Simulation summary

When Cl4CsOTa (C2) is calculated with SevenNet-0 (machine-learned potential), the cell volume per atom is 29.2 Å³ per atom.
We ran r²SCAN on In2O7Ti2 (C2/m) ((001) in-plane biaxial strain of -3%) and found that its cell volume per atom is 13.3 Å³ per atom.